Calculations on orthorhombic Sn₃NiCr₂ (Cmmm) with DFT (PBEsol) yield a density of states within about 0.2 eV of the Fermi level of 0.831 states/eV per atom and a largest spin moment on one atom of 2.447 μB.

As measured, unstrained Co2MnSi (L21, Fm-3m) has an ordered moment of 3.6 μB (for Mn). With WC, we obtain for full-Heusler Co₂MnSi (-0.8% biaxial strain in the (001) plane) a density of states within about 0.2 eV of the Fermi level of 0.305 states/eV per atom, a mean Fermi velocity of 5.083 10⁵ m/s, a spin polarisation near the Fermi level of 97.74 % and a largest spin moment on one atom of 2.853 μB.

Calculations on 6R-tantalum(IV) selenide with r²SCAN+rVV10 yield a density of states within about 0.2 eV of the Fermi level of 0.599 states/eV per atom.

With DFT (PBEsol), we obtain for trigonal Rh₂LaO₆ (P3̄1m) (-1.2% biaxial strain in the (10-10) plane) a density of states within about 0.2 eV of the Fermi level of 0.616 states/eV per atom, a spin polarisation near the Fermi level of -6.24 %, a largest spin moment on one atom of 0.680 μB, an energy relative to the unstrained cell of 2.147 meV/atom and a mean in-plane stress, positive in tension of -1.830 GPa.

With SCAN, we obtain for TiNi4Au (F-43m) (at 10 GPa) a density of states within about 0.2 eV of the Fermi level of 0.583 states/eV per atom.

With r2SCAN meta-GGA, we obtain for CaPt4In2Sn (R-3m) (remark: doubtful: it relaxed to a cell whose proportions differ from the given one's by over 8%) a density of states within about 0.2 eV of the Fermi level of 0.324 states/eV per atom.

With LDA (VWN), we obtain for tetragonal ZnNi₂Pd (P4/mmm) a density of states within about 0.2 eV of the Fermi level of 1.121 states/eV per atom, a mean Fermi velocity of 2.664 10⁵ m/s, a spin polarisation near the Fermi level of -31.74 % and a largest spin moment on one atom of 0.445 μB.

With DFT-LDA, we obtain for cubic Ti₃Ta₅ (Im3̄m) a density of states within about 0.2 eV of the Fermi level of 1.803 states/eV per atom.

With HSE06 hybrid DFT, we obtain for tetragonal SnPt₆Ta (P4/mmm) a density of states within about 0.2 eV of the Fermi level of 0.379 states/eV per atom.

With WC, we obtain for orthorhombic CuIrRuNb (Pmmm) (+2.4% biaxial strain in the (001) plane) a density of states within about 0.2 eV of the Fermi level of 0.918 states/eV per atom and a mean Fermi velocity of 2.931 10⁵ m/s.

With DFT (PBEsol), we obtain for tetragonal Ni₆TaSb (P4/mmm) a density of states within about 0.2 eV of the Fermi level of 0.746 states/eV per atom, a shear modulus (Hill average) of 84.30 GPa, a Young's modulus (Hill average) of 223.2 GPa, an elastic constant C11 of 307.5 GPa, an elastic constant C12 of 167.7 GPa and an elastic constant C13 of 167.0 GPa.

With WC+SOC, we obtain for cubic AuNi (Pm3̄m) a density of states within about 0.2 eV of the Fermi level of 1.310 states/eV per atom and a mean Fermi velocity of 2.362 10⁵ m/s.

With r²SCAN+rVV10, we obtain for monoclinic Co₂Pt₂GeSi₃ (Pm) (+3.6% shear strain between [001] and [010]) a density of states within about 0.2 eV of the Fermi level of 0.203 states/eV per atom.

With HSE06 hybrid DFT, we obtain for HfZr3Mo2Si4 (Amm2) (+1% biaxial strain in the (001) plane) a density of states within about 0.2 eV of the Fermi level of 0.272 states/eV per atom, an energy relative to the unstrained cell of 3.687 meV/atom and a mean in-plane stress, positive in tension of 3.408 GPa.

Calculations on tetragonal SnRu₂Y₃ (P4/mmm) with r2SCAN meta-GGA yield a density of states within about 0.2 eV of the Fermi level of 0.406 states/eV per atom, a shear modulus (Hill average) of 36.42 GPa, a Young's modulus (Hill average) of 96.80 GPa, an elastic constant C11 of 163.2 GPa, an elastic constant C12 of 61.51 GPa and an elastic constant C13 of 77.72 GPa.

Calculations on tetragonal Nb₆Co (I4/mmm) (+1.5% uniaxial strain along [001]) with DFT (PBEsol) yield a density of states within about 0.2 eV of the Fermi level of 1.074 states/eV per atom, an energy relative to the unstrained cell of 2.136 meV/atom and a uniaxial stress, positive in tension of 2.854 GPa.